Simulation summary

compound & space group & method & remark & magnetic moment [μB per atom] \\
\hline
NaCuTe & P4/nmm & r²SCANh & - & 0.00 \\
CaCd₂₄Be₇O₃₂ & Cm, monoclinic & HSE06 hybrid DFT & - & 0.00 \\
Ba₃Ir₂Ga & P4/mmm, tetragonal & r2SCAN meta-GGA & the magnetic order is undecided & 0.05 \\
face-centered cubic Mg & - & r2SCAN meta-GGA & - & 0.00 \\
D0a TiCu₃ & - & r2SCAN meta-GGA & - & 0.00 \\
Nb14S5 & Pnma & DFT (PBEsol) & - & 0.00 \\
SrSiP₂ & C2/c, monoclinic & r2SCAN meta-GGA & - & 0.00 \\
Ca₂PtN₂ & Immm, orthorhombic & r²SCAN+rVV10 & - & 0.00 \\
zeta-Ti₄N₃ & - & r2SCAN meta-GGA & - & 0.00 \\
YPt₃P & P4mm, tetragonal & r2SCAN meta-GGA & - & 0.00 \\
half-Heusler LiZnP & - & r²SCAN+rVV10 & - & 0.00 \\
Ge(SeO₃)₂ & P2₁/c, monoclinic & r²SCAN+D4 & - & 0.00 \\